First-principles data

According to r2SCAN meta-GGA, SnNi8Y3 (R3m) has a number of electrons in occupied 5p states per Sn atom of 2.9 and a mean energy of the filled tin 5p states measured from the Fermi level of -3.81 eV.
At the r2SCAN meta-GGA level, Ga2PtPdLa (P4/nmm) shows a number of electrons in occupied 5d states per Pt atom of 8.9, a mean energy of the filled platinum 5d states measured from the Fermi level of -3.59 eV, a number of electrons in occupied 4s states per Ga atom of 1.2, a mean energy of the filled gallium 4s states measured from the Fermi level of -6.67 eV, a number of electrons in occupied 4p states per Ga atom of 2.1 and a mean energy of the filled gallium 4p states measured from the Fermi level of -2.95 eV.